r2SCAN + Kubo-Greenwood on PBEsol geometries run on dicobalt silicide in Pnma, orthorhombic, antisite disorder, Bragg–Williams S = 0.74 (1 perfect order, 0 complete disorder), ferromagnetic initial moments, no thermal vibrations, orientationally averaged (remark: not checked against measurements; may be somewhat high, as the method gives the perfect crystal a resistivity too; the host has few or slow carriers, so it may be off severalfold; any ferromagnetism of this host is weak, and may not be real; this functional tends to overestimate metals' moments) finished: ρ0↑ (↑ = spin parallel to the starting moments) = 190 μΩ·cm, spin-down residual resistivity (spin antiparallel to the initial moments) = 650 μΩ·cm
PBEsol + Kubo-Greenwood run on cobalt aluminide in Pm-3m, cubic, randomly placed Al vacancies, 2.8 per 100 lattice sites, i.e. 6% of the Al sublattice, ferromagnetic initialization, static lattice, directionally averaged (remark: the extrapolation to zero broadening is over 20% unsure) finished: ρ0↑ (↑ = spin parallel to the starting moments) = 57 μΩ·cm, spin-down residual resistivity (spin antiparallel to the initial moments) = 64 μΩ·cm
LDA + Kubo-Greenwood on PBEsol geometries run on trinickel aluminide in Pm-3m, cubic, randomly placed Ni vacancies, 2.9 per 100 lattice sites, i.e. 4% of the Ni sublattice, ferromagnetic initialization, static lattice, directionally averaged (remark: the extrapolation to zero broadening is over 20% unsure; may be somewhat high, as the method gives the perfect crystal a resistivity too; spin-orbit coupling, which is left out, would probably raise it; any ferromagnetism of this host is weak, and may not be real) finished: ρ0↑ (↑ = spin parallel to the starting moments) = 45 μΩ·cm, spin-down residual resistivity (spin antiparallel to the initial moments) = 50 μΩ·cm
r2SCAN + Kubo-Greenwood on PBEsol geometries run on Co20Si80 as a non-crystalline solid, liquid-quenched, ferromagnetic initialisation, clamped nuclei (remark: the same calculation in PBEsol missed its lab check on glasses; such Si-rich glasses come out far too low; not fully relaxed; this functional tends to overestimate metals' moments; a learned potential made the glass) finished: residual resistivity of the parallel spin channel taken alone = 450 μΩ·cm, spin-resolved residual resistivity, spin antiparallel to the initial moments = 460 μΩ·cm
PBEsol + Kubo-Greenwood run on vanadium trialuminide in I4/mmm, tetragonal, antisite disorder, D0_22-type, order parameter η = 0.00 (η = 1 ordered, η = 0 random), moments initialized parallel, no thermal atomic motion, isotropic average (remark: not checked against measurements; a cell changed shape, which a film might not allow) finished: ρ0↑ (↑ = spin parallel to the starting moments) = 270 μΩ·cm, spin-down residual resistivity (spin antiparallel to the initial moments) = 270 μΩ·cm
r2SCAN + Kubo-Greenwood on PBEsol geometries run on ScAl in Pm-3m, cubic, antisite disorder, Bragg–Williams S = 0.75 (1 perfect order, 0 complete disorder), ferromagnetic initial moments, no thermal vibrations, orientationally averaged (remark: not checked against measurements; this functional tends to overestimate metals' moments; relaxed without spin) finished: ρ0↑ (↑ = spin parallel to the starting moments) = 330 μΩ·cm, spin-down residual resistivity (spin antiparallel to the initial moments) = 300 μΩ·cm